## α-quartz SiO2 (space group P3221), C on Si's site next to N on O's site, charge 0, spin 1/2, about C1 symmetry, nucleus: O with 1 C at 1.39 Å and 1 Si at 1.64 Å, 2.29 Å from the atom with the most spin
r2SCAN on HSE06 geometries results
¹⁷O C$_{Q}$: -10.1 MHz
spin density integrated over the atom's Voronoi cell: 0.037 electrons

## the first intermediate in the aqueous cleavage of the Si-O bond of SiF3-OB(OH)2 (a cluster model of borosilicate glass) by H3PO4, 3 further explicit waters, etchant at 1 mol/L, associative path; at this point: adduct
ωB97M-V/SMD//B3LYP-D4 results
Si-O WBO (bond to leaving group): 0.66
intrinsic atomic orbital (IAO) charge on the Si center: 2.04 e
IAO atomic charge on the departing O atom: -0.87 e

## amorphous In-Ga oxide (In:Ga = 3:1), O atom (bonded to 3 In at 2.07 to 2.15 Å), defect-free, quenched sample 4
LAK on r2SCAN geometries results
remark: such values missed their lab check; a learned potential made the glass
¹⁷O quadrupolar coupling constant C_Q: 4.71 MHz

## t-Hf$_{0.5}$Zr$_{0.5}$O$_{2}$:Ba (P42/nmc) with 3.12% Ba on the cation sublattice and 1.56% charge-compensating V_O on the O sublattice, clamped to the polar phase's (001) plane at -1% biaxial strain, in its own lowest orientation, one quasi-random Zr16Hf15BaO63 cell
r2SCAN+rVV10 results
remark: the tetragonal cell is distorted, and is tetragonal only on average
mean Born dynamical charge of Ba: 2.81 e
mean Born dynamical charge of Hf: 5.26 e
mean Born dynamical charge of Zr: 5.39 e
mean Born dynamical charge of O: -2.66 e

## bare RuAl(110), Cl atom (bonded to Mo) of intact adsorbed MoOCl4, coverage 1.00 per nm²
PBEsol ΔSCF on r2SCAN+rVV10 geometries results
remark: not checked against measurements; at best metastable, as a reacted form is lower; a charge-transfer final state, so the main line may lie higher
Cl 2p3/2 core-level shift (CLS) from Cl bound to Mo in gas-phase MoOCl$_{4}$ after conversion to the vacuum scale by adding the adsorbate-free surface's work function: -3.14 eV

## model 3 of the SiO$_{2}$/Si(001) interface, Si dangling bond (backed by three Si, a model of the Pb1 centre) near the interface, 1.1 Å into the Si from interface 1
HSE06 results
remark: one site in one model; this method failed its lab check
vertical (Franck–Condon) transition level from charge state +1 to 0, above E$_{V}$ of Si: 0.46 eV
Franck-Condon shift in the final state of the +1 → 0 charge transition: 0.34 eV
vertical (Franck–Condon) transition level from charge state 0 to +1, above E$_{V}$ of Si: -0.07 eV
Franck-Condon shift in the final state of the 0 → +1 charge transition: 0.19 eV
1D configuration coordinate offset ΔQ, charge states +1/0: 2.9 amu^½ Å

## bare Si(100) in the p(2×2) buckled-dimer reconstruction, C atom (bonded to 3 H and C) of intact adsorbed EtSH, coverage 0.85 per nm²
HSE06 ΔSCF on r2SCAN+rVV10 geometries results
remark: not checked against measurements; at best metastable, as a reacted form is lower
C 1s BE shift referenced to C with 3 H and one C as bonded neighbours in ethanethiol vapour: -0.40 eV

## Al(CH$_{3}$)$_{2}$F on Al-terminated Al$_{3}$Ti(110)
detailed balance with unit sticking on optB88-vdW//rev-vdW-DF2 results
remark: the same calculation in rev-vdW-DF2 missed its lab check on binding energies; some starts fell apart, so it may be short-lived
log₁₀ of the desorption rate coefficient in s⁻¹ at 200 °C: 4.1
log₁₀ of the desorption rate coefficient in s⁻¹ at 300 °C: 6.4
log₁₀ of the desorption rate coefficient in s⁻¹ at 400 °C: 8.0

## the reaction CHCHCHCHCC* → CCHCHCHCC* + H* on Mo(111)
harmonic transition-state theory on rev-vdW-DF2 results
remark: this method missed its lab check on barriers
log10 of the forward rate coefficient in s⁻¹ at 200 °C: 12.5
log10 of the forward rate coefficient in s⁻¹ at 300 °C: 12.5
log10 of the forward rate coefficient in s⁻¹ at 400 °C: 12.6
log10(k$_{rev}$/s⁻¹) at 300 °C, per site at unit coverages: 6.4

## the aqueous cleavage of the Si-N bond of Si(SiH3)(NH2)2-NHSiH3 (a cluster model of silicon-rich nitride) by water, 3 further explicit waters, in pure water, associative path
r2SCAN-D4/SMD//B3LYP-D4 results
remark: this method missed its lab check; the change with temperature is unreliable; ωB97M-V's Si-N barriers are far below those from measured etch rates
log10 of the per-bond transition state theory rate in s⁻¹ at 80 °C in pure H2O: 2.3
log10 of the per-bond transition state theory rate in s⁻¹ at 160 °C in pure H2O: 2.6

## InGaZnO$_{4}$ (space group P2/m), defect pair of a substitutional Li impurity at the Zn site and a substitutional Si impurity at the Ga site, Ga and Zn ordered in rows, charge 0, atom: O with 1 Si at 1.64 Å, 1 Ga at 1.95 Å and 1 Li at 2.19 Å, 1.6 Å from the defect
PBEsol ΔSCF on r2SCAN geometries results
remark: such values missed their lab check
O 1s core-level shift relative to the same site in the perfect crystal: 0.30 eV
O 1s XPS chemical shift vs. the mean of all oxygen sites in the defect-free crystal: 0.57 eV

## polar orthorhombic Hf$_{0.5}$Zr$_{0.5}$O$_{2}$ with Ti substituting for 6.25% of the cations, (001) film at +1% biaxial strain, one quasi-random Hf15Zr15Ti2O64 cell, lowest unconstrained path found for polarization reversal in 32 formula units
LDA results
remark: not checked against measurements; the path passes a structure below both polar states
energy barrier for polarization reversal: 36.3 meV per formula unit